Q: What does GW (G₀W₀@r²SCAN) give for MgS (space group F-43m)?
A: The calculated electronic band gap is 5.59 eV.

Task: estimate the r²SCAN+rVV10 result for Ga2AlTe3 (space group C2/m).
Answer: average volume per atom 30.8 Å3/atom

Q: What does r²SCAN give for hexagonal InSc2O (space group P6_3/mmc) (temperature: 300)?
A: The fractional four-phonon contribution to the inverse lifetime of heat-carrying phonons at 300 K from Boltzmann transport theory at the r2SCAN level is 9.6 % and the phonon mean free path at 50% cumulative lattice thermal conductivity at 300 K (BTE, r2SCAN) is 22.1 nm.

Q: What does r²SCAN give for tetragonal NaTaO3 (space group P4/mbm)?
A: The magnetic moment is 0.00 Bohr magnetons per atom.

Q: What does r²SCAN+rVV10, harmonic give for monoclinic Sn3BaS4 (space group Pm)?
A: The r2SCAN wavenumber of the lowest Γ-point optical phonon (negative when imaginary) is 49 cm⁻¹, the highest zone-centre mode frequency from r²SCAN, neglecting LO–TO splitting is 318 cm⁻¹, the r2SCAN minimum phonon frequency ω_min over cell-doubling modes (< 0 if imaginary) is 24 cm⁻¹, the largest-magnitude imaginary frequency in the r2SCAN phonon spectrum (shown as negative, 0 if none) is 0 cm⁻¹, the maximum phonon frequency (r2SCAN) is 325 cm⁻¹ and the phonon DOS centroid (r2SCAN) is 148 cm⁻¹.

Task: estimate the r²SCAN result for monoclinic B4C (tetraboron carbide) (space group Cm).
Answer: crystallographic density D_x 2.54 g cm⁻³, E_hull (compound itself excluded from the hull) -41 meV atom⁻¹ and atomisation energy per atom 6.58 eV atom⁻¹
Experiment gives B4C (R-3m) a density of 2516 kg/m³ (ceramic) and a cohesive energy of 3020 kJ/mol.

Q: What does Boltzmann equation in the hybrid HSE06 give for orthorhombic In2Ca2O5 (space group Pnma)?
A: The wave-like tunneling fraction of κ_L at 300 K from the Boltzmann transport equation with HSE06 is 13.04 %, the κ_L,max/κ_L,min at 300 K (HSE06, BTE) is 1.16, the HSE06 lattice thermal conductivity along the least conductive direction at 300 K is 3.75 W/(m K), the average phonon linewidth as a percentage of frequency at 300 K from a BTE calculation at the HSE06 level is 2.28 % and the direction-averaged lattice thermal conductivity κ_lat at 300 K from the HSE06 phonon BTE is 4.00 W/(m K).

Q: What does r²SCAN give for the (22-1) surface of LaBiO4 (space group C2/c)?
A: The E_surf is 0.82 J/m2.

Task: estimate the r²SCAN result for monoclinic SiTeS (space group P2_1/c).
Answer: E_form -0.41 eV atom⁻¹

Q: What does r²SCAN give for CuHg2InS4 (space group Pmn21)?
A: The crystallographic density D_x is 6.26 g cm⁻³, the E_hull (compound itself excluded from the hull) is 16 meV atom⁻¹, the atomisation energy per atom is 2.79 eV atom⁻¹ and the density of states at the Fermi energy is 0.00 per eV per atom.

Task: estimate the Boltzmann equation in r²SCAN+rVV10 result for monoclinic GeSeS (space group P2_1/c).
Answer: off-diagonal fraction κ_OD/κ_L at 300 K (BTE, r2SCAN) 2.70 %, max/min LTC anisotropy at 300 K (DFT-r2SCAN + BTE) 3.71, smallest principal value of the lattice thermal conductivity tensor at 300 K from the Boltzmann transport equation with r²SCAN 1.11 W/(m K), mean phonon Γ/ω at 300 K (r2SCAN BTE) 1.04 % and direction-averaged lattice thermal conductivity κ_L at 300 K from dispersion-corrected r2SCAN 2.5 W/(m K)

Task: estimate the r²SCAN result for monoclinic Ti8C3N4 (space group C2/m).
Answer: E_form -1.50 eV atom⁻¹

Q: What does HSE06, on the structure from r²SCAN+U, of the electrons alone, at long wavelengths give for orthorhombic WY3O7 (space group Cmcm)?
A: The birefringence δ is 0.039 and the refractive index n is 2.049.

Task: estimate the r²SCAN with the gap of HSE06, with independent particles result for hexagonal TaLiO2 (space group P6_3/mmc).
Answer: Im(ñ) of the film at 365 nm 0.58 and thin-film refractive index (n) at λ = 365 nm 3.14

Q: What does isotropic Eliashberg theory in r²SCAN give for tetragonal ZnHf2 (space group I4/mmm)?
A: The superconducting transition temperature from isotropic Eliashberg theory is 0.6 K.

Task: estimate the r²SCAN+U, with HSE06's ε∞ result for triclinic Ti2CrO5 (space group P-1).
Answer: static k value 16.6

Q: What does Meep, on r²SCAN with the gap of HSE06 give for tetragonal SnCrCuS4 (space group P4_122) (gap: HSE06, wavelength: 248, period: 100, width: 30, height: 150)?
A: The wire-grid polarisation extinction ratio for 248 nm light is 31.1 dB and the transmission of the wire grid at 248 nm is 46 %.

Q: What does r²SCAN give for Mn5Co6Al (space group Cmmm)?
A: The highest magnetic moment on any atom is 2.97 μ_B, the magnetic polarization J is 1.70 T, the spin polarization ratio at the Fermi energy (absolute value) is 94 % and the magnetic energy difference ΔE = E_other − E_FM (lowest-energy other order) is 34 meV per magnetic atom.

Task: estimate the HSE06 result for orthorhombic SnGa4O7 (space group Pmn2_1).
Answer: lattice thermal conductivity κ_a at 300 K (Boltzmann transport, HSE06 hybrid functional) 3.79 W/(m K), lattice thermal conductivity κ_b at 300 K from HSE06 BTE calculations 4.33 W/(m K), lattice thermal conductivity along the c axis at 300 K (BTE, HSE06) 4.43 W/(m K), phonon mean free path at which the normalized cumulative κ_L reaches 0.5 (BTE with HSE06, T = 300 K) 58.3 nm, average lattice thermal conductivity without isotope scattering at 300 K from the Boltzmann transport equation using HSE06 4.22 W/(m K) and four-phonon scattering fraction for heat-carrying phonons at 300 K (BTE, HSE06) 18.9 %

Task: estimate the r²SCAN result for cubic Co4MnTa (space group F-43m).
Answer: crystallographic density D_x 10.62 g cm⁻³, E_hull (compound itself excluded from the hull) 39 meV atom⁻¹, atomisation energy per atom 5.14 eV atom⁻¹ and density of states at the Fermi energy 0.85 per eV per atom

Q: What does PBEsol, with the gap widened to HSE06's give for BaCu2O2 (space group I41/amd)?
A: The optical dielectric constant ε_∞ with the gap opened to match HSE06 is 5.1 and the static relative permittivity ε_r with the bandgap opened to match HSE06 is 16.2.

Task: estimate the r²SCAN+rVV10 result for La2Rh3Bi2 (space group I213).
Answer: plasma frequency along the a axis 1.50 eV, plasma energy along the b direction 1.50 eV, plasma frequency ω_p along c 1.50 eV and largest plasma energy ħω_p along any direction 1.50 eV

Q: What does r²SCAN give for TiO(SO4) (space group C2/c)?
A: The crystallographic density D_x is 3.16 g cm⁻³, the E_hull (compound itself excluded from the hull) is -37 meV atom⁻¹ and the atomisation energy per atom is 5.34 eV atom⁻¹.
Experimentally, TiO(SO4) (phase not stated) has a density of 2.96 g/cm³.

Q: What does r²SCAN, with independent particles give for hexagonal InPtPr (space group P-62m)?
A: The Im(ñ) of the film at 365 nm is 2.75 and the thin-film refractive index (n) at λ = 365 nm is 2.59.